First-principles data

formula & space group & theory & remark & formation energy [eV per atom] \\
\hline
SbTaP2I2 & P-6m2 & SevenNet-0 (machine-learned potential) & doubtful: it includes the strain energy of another functional's geometry & -0.17 \\